DFT results

HSE06 on r2SCAN geometries gives an H atom (neighbours Ga at 1.58 Å (which has 3 O), Zn at 2.07 Å (3 O); nearest O at 2.84 and 2.85 Å) at an O vacancy holding one H (charge -1; as H on metal; the missing O was bonded to 2 Ga and 1 Zn; nearest metals Ga at 1.8 Å, Zn at 2.0 Å, Ga at 2.8 Å, Zn at 3.1 Å and Zn at 3.6 Å) in InGaZnO4 (amorphous, low density, 5.24 g/cm³) (remark: such values missed their lab check, which had only other elements; a learned potential made the glass; it may ionize in a larger cell; metals trap two of the electrons, and in HSE06 such forms are almost never as stable as charge +1) a quadrupolar coupling C_Q(²H) of 0.073 MHz and an EFG asymmetry parameter η of 0.17.
DD-PBE0 on HSE06 geometries predicts that N_{O} in magnesium oxide MgO (charge +1, spin 1, about D3d symmetry, nucleus: Mg with 5 O at 2.01 to 2.10 Å and 1 N at 2.22 Å, 2.22 Å from the atom with the most spin, mean of 6 alike) (remark: the isotropic part lacks core polarization) has a ²⁵Mg isotropic hyperfine coupling constant of 1.68 MHz and an anisotropic ²⁵Mg hyperfine coupling constant b (A∥ = a + 2b) of -0.60 MHz.
harmonic transition-state theory on optB88-vdW//rev-vdW-DF2 gives the reaction CH2CCH2* → CH2C* + CH2* on Si-terminated tetragonal WSi2(112) (remark: the same calculation in rev-vdW-DF2 missed its lab check on barriers; the surface itself rearranges) a log10(kf/s⁻¹) at 200 °C of 5.3, a log10(kf/s⁻¹) at 300 °C of 6.6, a log10(kf/s⁻¹) at 400 °C of 7.5, a base-10 logarithm of the per-site reverse rate constant in s⁻¹ at 300 °C and unit coverages of 6.0 and a log10 of the reaction probability per gas-surface collision at 300 °C of 0.0.
ωB97M-V//ωB97X-D3(BJ) gives the gas-phase dissociation Ta(NtBu)(NMe2)2⁻ → Ta(NtBu)(NMe2)⁻ + NMe2 (remark: not checked against measurements) a ΔE of dissociation at 0 K of 3.78 eV.
r2SCAN predicts that an extra Ga atom in organosilicate low-k glass (SiCOH) with one methyl group bonded to each Si (charge state +1, averaged over cells) (remark: the glass is a bond-switching model) has a Bader charge of Ga at the transition state of migration of 0.84 e, a total magnetization at the diffusion saddle point of 0 Bohr magnetons, a nearest-neighbour distance of Ga at the migration saddle point of 2.29 Å and a network deformation energy of the glass in the activated state of the diffusion hop of 0.78 eV.
r2SCAN+rVV10 gives the reaction Mg-O + H2O → Mg-OH + H-O of one molecule with one Mg-O bond in amorphous MgAl2O4 network (at a representative 2.2 Å Mg–O bond, with the attacked Mg coordinated by 5 O, and the leaving O by 2 Al and 2 Mg at 90°, 95° and 106° to that bond) (remark: this method missed its lab check on reaction energies; a learned potential made the glass; other bonds change too; the search is unsure in glasses with a metal) a ΔrG at 25 °C and gas partial pressures of 1 bar each of 0.90 eV, a ΔrG at 400 °C and gas partial pressures of 1 bar each of 1.57 eV and a ΔrG at 900 °C and gas partial pressures of 1 bar each of 2.43 eV.
ωB97M-V//r2SCAN+rVV10 gives the etch reaction SnF4(s) + 4 Hhfac(g) → Sn(hfac)4(g) + 4 HF(g) of bulk SnF4 (space group I4/mmm) (remark: only r2SCAN+rVV10 has a lab check's verdict) an overall reaction energy, normalized per atom removed of 1.50 eV.
r2SCAN+rVV10 predicts that the reaction SiMe3(NMe2) → SiMe3* + NMe2* (SiMe3(NMe2) = (dimethylamino)trimethylsilane) on hydroxylated wurtzite ZnO(0001), with 5.6 bridging OH per nm² (1.08 nm² cell) (remark: not checked against measurements; other bonds change too; the polar slab has an unscreened field) has a ΔE_rxn (separated reactants → adsorbed products, surface annealed) of -1.89 eV.
transition-state theory on r2SCAN+rVV10 gives the reaction MoO2(acac)2 → C10H13MoO6* + H* (by C-H scission; MoO2(acac)2 = bis(acetylacetonato)dioxomolybdenum) at a full inhibitor layer of aniline (bound by aniline → C6H6N* + ½ H2; 2.6 per nm²) on bare Mo(110) (1.54 nm² cell, gas at 10 Pa) (remark: not checked against measurements; with estimated vibrations) a lg(A/s⁻¹) for the forward reaction of the adsorbed reactant, T = 250 °C of 9.4 and a common logarithm of the forward reaction rate coefficient (per second, from the adsorbed state) at 250 °C of -3.3.
RPBE gives the coincidence interface of Ru(0001) with Al-terminated α-Al2O3(0001) (3:1 lattice match, 30° rotation, strains of -1.6% and -1.6% in Al2O3) (remark: the same calculation in r2SCAN missed its lab check; an idealized interface) a work of adhesion per unit area of 0.85 J m⁻².
harmonic transition-state theory on r2SCAN+rVV10//rev-vdW-DF2 gives the loss of one O atom from adsorbed O3 to the Ru(10-11) surface, leaving O2* and O* (remark: the same calculation in rev-vdW-DF2 missed its lab check on barriers; it probably has a faster way to split; no saddle, as the path falls straight to the products; a reactant or product has no intact minimum) a base-10 logarithm of the per-site reverse rate constant in s⁻¹ at 300 °C and unit coverages of -11.5.
transition-state theory on HSE06-D3(BJ)//r2SCAN+rVV10 gives Mo(CO)6 adsorbed on a full inhibitor layer of HCOOH (bound by HCOOH + NH2* → CHO2* + NH3; 4.3 per nm²) on a-Si3N4 surface bearing 4.3 NH2 groups and 4.3 NH groups per nm² (1.16 nm² supercell) (remark: not checked against measurements; one patch of a glass that a learned potential made; the slab has a lower form; with estimated vibrations) an Arrhenius activation energy of molecular desorption at 250 °C of 0.52 eV, a log10 k_des (k_des in s⁻¹) for desorption of the intact molecule at 150 °C of 10.2, a log10 k_des (k_des in s⁻¹) for desorption of the intact molecule at 250 °C of 11.4 and a log10 k_des (k_des in s⁻¹) for desorption of the intact molecule at 350 °C of 12.2.